Computed values

ScZrGa$_{2}$Ge$_{2}$(010) surface (Amm2), 5.8 Å slab
functional: DFT (PBEsol)
electron work function: 3.87 eV

K$_{2}$MgZnF$_{6}$ (Fm$\bar{3}$m), Mg$_{\mathrm{K}}$ (q = 0), supercell of 30 atoms
functional: DFT (PBE)
remark: doubtful
total spin moment per cell: 0.125 Bohr magnetons
largest local magnetic moment (spin contribution): 0.010 Bohr magnetons

TiNbCo$_{4}$ (F$\bar{4}$3m), Co$_{\mathrm{Nb}}$ (q = 0), 24-atom supercell, referenced to the pure elements
functional: SevenNet-l3i5 (machine-learned potential)
formation energy E$_{f}$: 0.61 eV

Ni2P (P-62m)
functional: DFT (PBEsol)
formation enthalpy: -0.57 eV/atom
experiment: formation enthalpy -184.9 kJ/mol (hexagonal, 298 K)

Si2GeSn (P-4m2), neutral Ge-on-Sn antisite, 32-atom cell, from the pure elements
functional: r²SCAN+rVV10
remark: doubtful: it includes the strain energy of another functional's geometry
formation energy E$_{f}$: -0.14 eV

Li$_{3}$TlTe$_{3}$ (Pm$\bar{3}$m), Sn$_{\mathrm{Tl}}$, 1 out of 8
functional: DFT (PBE)
remark: doubtful
substitution energy E$_{sub}$: -0.79 eV

ordered Al$_{0.75}$In$_{0.25}$Sb (P$\bar{4}$3m), Al$_{\mathrm{Sb}}$ (q = 0), supercell of 32 atoms
functional: r2SCAN meta-GGA
remark: doubtful
total spin moment per cell: 0.249 Bohr magnetons
largest local magnetic moment (spin contribution): 0.014 Bohr magnetons

ordered Mg$_{0.5}$Zn$_{0.5}$O (R$\bar{3}$m), Al$_{\mathrm{Zn}}$, 1 out of 7
functional: DFT (PBE)
remark: doubtful: it includes the strain energy of another functional's geometry
substitution energy E$_{sub}$: -1.11 eV

cubic NaBiF₆ (sodium hexafluorobismuthate) (Fm3̄m, #225), Biᵢ×, 32-atom cell
functional: HSE06 hybrid DFT
remark: doubtful
total spin moment per cell: 1 Bohr magnetons

NaBiAsBr (R3m), V$_{\mathrm{As}}$ (q = 0), supercell of 28 atoms
functional: r²SCAN+D3(BJ)
mean outward displacement of first-shell atoms from the defect site: -0.070 Å
maximum host-atom displacement Δr$_{max}$: 0.211 Å

Ge$_{2}$Si (P3m1), Ga$_{\mathrm{Si}}$ (site 3 of 4), 1 out of 12
functional: DFT (PBE)
remark: doubtful: it includes the strain energy of another functional's geometry
substitution energy E$_{sub}$: 0.02 eV

Ti2SSe2Te (P3m1), Sb substituting for Ti (next to 3 Se and 3 Te), 1 in 8
functional: rev-vdW-DF2
cell parameter a: 3.503 Å
c-axis length: 12.97 Å
average bond length at the dopant site (6 nearest neighbors): 2.915 Å
lattice volume change on a per-atom basis: 2.066 %